[HSE06 ΔSCF on r²SCAN+rVV10 geometries] hydroxylated (-111) surface of monoclinic ZrO2 with 4.5 bridging OH groups per nm², surface Zr atom (bonded to 6 O, and to 2 O of the adsorbate; 1.1 Å below the adsorbate-free surface's top heavy atom) beside reacted acetylacetone (enol) (split into C5H7O2 (on Zr) and H (on O)), areal coverage of 0.75 per square nanometer (remark: its lab check passed, but had no case like this; its calibration, in a metal, may not carry over; other products may be lower; less sure for a transition metal in a compound): E_B(Zr 3d5/2) (adsorbate-free surface E_vac = 0, calibrated to one experimental line) = 186.62 eV
[PBEsol ΔSCF on r²SCAN+rVV10 geometries] a-SiO2 with OH coverage of 4.1 nm⁻², Zr atom (in Cl2Zr; bonded to 2 Cl, and to 2 O of the surface) of the adsorbed product of the step O-H* + O-ZrCl3* → (O)2ZrCl2* + HCl (earlier: ZrCl4 binds at O-H and loses Cl as HCl), areal coverage of 0.69 per square nanometer (remark: its lab check passed, but had no case like this; one small patch, and a learned potential made the glass; the surface is metastable, as it has a lower form; its calibration, in a metal, may not carry over; the product may have lower forms; less sure for a transition metal in a compound): E_B(Zr 3d5/2) (adsorbate-free surface E_vac = 0, calibrated to one experimental line) = 188.17 eV
[PBEsol ΔSCF on r²SCAN+rVV10 geometries] pristine (0001) facet of α-phase Al2O3, Zr atom (in C6H18N3Zr; bonded to 3 N, and to 3 O of the surface) of reacted ZrCp(NMe2)3 (split into C6H18N3Zr (on Al and O) and C5H5 (on Al)), areal coverage of 0.73 per square nanometer (remark: its lab check passed, but had no case like this; its calibration, in a metal, may not carry over; other products may be lower; less sure, as electrons probably drifted into a level that the hole pulls down; less sure for a transition metal in a compound): E_B(Zr 3d5/2) (adsorbate-free surface E_vac = 0, calibrated to one experimental line) = 186.52 eV
[HSE06 ΔSCF on r²SCAN+rVV10 geometries] bare Si(100), with buckled dimers (p(2×2)), Zr atom (bonded to 3 N and 5 C, and to Si of the surface) of intact adsorbed ZrCp(NMe2)3, coverage 0.85 per nm² (remark: its lab check passed, but had no case like this; partly dissociated, with a bond stretched by over 18%; its calibration, in a metal, may not carry over; less sure, as electrons probably drifted into a level that the hole pulls down; less sure for a transition metal in a compound): E_B(Zr 3d5/2) (adsorbate-free surface E_vac = 0, calibrated to one experimental line) = 186.25 eV